Calculated properties

According to r2SCAN+rVV10, Mg3SbP [R3m] has an atomic volume of 25.3 Å^3/atom.
At the r2SCAN+rVV10 level, FeP3N6 [C2] shows an atomic volume of 11.2 Å^3/atom.
At the r2SCAN+U level, Y2Mn2O5 [Pnma] shows an atomic volume of 13.3 Å^3/atom.
At the r2SCAN+rVV10 level, CaPtTe [F-43m] shows a calculated density of 8.37 g cm⁻³, a formation energy ΔE_cp relative to the most competing phases of 221 meV/atom, a cohesive energy E_c of 4.69 eV atom⁻¹ and an electronic density of states at the Fermi level N(E_F) of 0.01 per eV per atom.
At the r2SCANh level, LiMgAl7P8 [F-43m] shows an atomic volume of 20.0 Å^3/atom.
At the r2SCAN+rVV10 level, ScInSb2 [Pm] shows a formation energy from the elements of -0.60 eV atom⁻¹.
According to r2SCAN+rVV10, the (100) surface of AsTe3 [Ia-3d] has a γ_surf of 0.30 J m⁻².
At the HSE06 hybrid DFT level, HfV4O6 [Pnma] shows an atomic volume of 10.9 Å^3/atom.
At the B3LYP level, Mg2TaN3 [C2/m] shows a calculated band gap of 2.63 eV.
At the r2SCAN+U+rVV10 level, CoThCl6 [Pnna] shows a calculated density of 3.40 g cm⁻³ and a formation energy ΔE_cp relative to the most competing phases of 65 meV/atom.
At the r2SCAN meta-GGA level, VNiSi2 [P2_1] shows a total magnetic moment per atom of 0.00 μB/atom.
According to r2SCAN+rVV10, Fe2Ga2Te5 [P-1] has a calculated density of 5.71 g cm⁻³, a formation energy ΔE_cp relative to the most competing phases of 61 meV/atom, a cohesive energy E_c of 3.36 eV atom⁻¹ and an electronic density of states at the Fermi level N(E_F) of 0.32 per eV per atom.